| compound | system | method | remark | activation barrier from the adsorbed reactant [eV] |
|---|---|---|---|---|
| the reaction Rh(EtCp)(cod)* → Rh(EtCp)* + cod* on Rh(111) precovered with 1.3 (EtCp) per nm² | 1.57 nm² cell, cod: 1,5-cyclooctadiene | r2SCAN+rVV10//rev-vdW-DF2 | the same calculation in rev-vdW-DF2 missed its lab check on clean surfaces' barriers; DFT didn't follow the whole path; the slab's lower magnetic state isn't used | 1.58 |